[r2SCAN] La3NiGa3Sn2 (P-62m): unscreened plasma energy of free electrons = 2.97 eV, least unscreened plasma energy over polarisations = 2.91 eV, lowest plasmon = 13.00 eV, sunlight absorbed by an opaque piece = 45 %, daylight through a 10 nm film = 22 %, width of hyperbolic range = 0.00 eV
[r2SCAN+rVV10] SrCa2GaN (P4/mmm): unscreened plasma energy of free electrons = 2.35 eV, lowest plasmon = 6.66 eV, sunlight absorbed by an opaque piece = 64 %, daylight through a 10 nm film = 56 %, mean interband ε2 from 800 to 2500 nm = 9.2
[r2SCAN] V3W2Mo3 (Immm): unscreened plasma energy of free electrons = 6.27 eV, least unscreened plasma energy over polarisations = 5.31 eV, lowest plasmon = 15.75 eV, plasmonic quality −ε1/ε2 at 633 nm = 0.04, sunlight absorbed by an opaque piece = 35 %, daylight through a 10 nm film = 16 %
[r2SCAN] tetragonal Ba₂Pt₅P (I4mm, no. 107): unscreened plasma energy of free electrons = 3.67 eV, least unscreened plasma energy over polarisations = 1.11 eV, lowest plasmon = 11.88 eV, sunlight absorbed by an opaque piece = 51 %, daylight through a 10 nm film = 25 %, width of hyperbolic range = 0.41 eV
[r2SCAN] monoclinic RuRhPt₂ (Cm, no. 8): unscreened plasma energy of free electrons = 6.42 eV, least unscreened plasma energy over polarisations = 4.15 eV, plasmonic quality −ε1/ε2 at 633 nm = 1.1, sunlight absorbed by an opaque piece = 18 %, daylight through a 10 nm film = 11 %, width of hyperbolic range = 0.00 eV
[r2SCAN] tetragonal Ti₄TaMn₅ (P4/mmm, no. 123): unscreened plasma energy of free electrons = 4.14 eV, least unscreened plasma energy over polarisations = 2.92 eV, lowest plasmon = 9.92 eV, sunlight absorbed by an opaque piece = 44 %, daylight through a 10 nm film = 20 %, width of hyperbolic range = 0.00 eV
[r2SCAN] orthorhombic TaW₃Mo₈ (Cmmm, no. 65): unscreened plasma energy of free electrons = 7.22 eV, least unscreened plasma energy over polarisations = 7.14 eV, lowest plasmon = 10.94 eV, sunlight absorbed by an opaque piece = 35 %, daylight through a 10 nm film = 15 %, width of hyperbolic range = 0.00 eV
[r2SCAN] rhombohedral Li₂BaCu₂P₂ (R-3m, no. 166): unscreened plasma energy of free electrons = 2.31 eV, least unscreened plasma energy over polarisations = 1.84 eV, lowest plasmon = 0.78 eV, width of clear window above plasmon = 0.36 eV, sunlight absorbed by an opaque piece = 67 %, daylight through a 10 nm film = 45 %